Q: What does PBEsol give for YSc4GaN6 [P4mm, tetragonal] (same cell size and shape as YSc4InN6)?
A: The average nearest-neighbor distance ⟨d_NN⟩ is 2.166 Å and the ⟨d⟩ from the Ga site to its 5 NNs is 2.238 Å.

Q: What does r2SCAN give for HfMoCSi [R3m, rhombohedral] (same cell size and shape as TiMoCSi)?
A: The average nearest-neighbor distance ⟨d_NN⟩ is 2.239 Å and the ⟨d⟩ from the Hf site to its 3 NNs is 2.185 Å.

Task: estimate the PBEsol result for cassiterite (tin dioxide) (strained +1.2% in shear between [001] and [100]).
Answer: average nearest-neighbor distance ⟨d_NN⟩ 2.067 Å, shortest Sn–X distance (X in the first shell) 2.067 Å and distance from Sn to its farthest first-shell neighbor 2.078 Å

Q: What does PBEsol give for CdSnSe2 [P3m1, trigonal] (same cell size and shape as CdZnSe2)?
A: The average nearest-neighbor distance ⟨d_NN⟩ is 2.500 Å and the ⟨d⟩ from the Sn site to its 4 NNs is 2.648 Å.